Q: What does DFT (r2SCAN) give for V_O with added H near the a-La2O3/a-SiO2 interface (6.0 Å deep in a-SiO2, measured from interface 1) (remark: one site in one model; not checked against measurements)?
A: The Eb(H) referenced to H interstitial 3.5 Å inside a-SiO2, bound > 0, EF = midgap of a-La2O3 is -0.54 eV.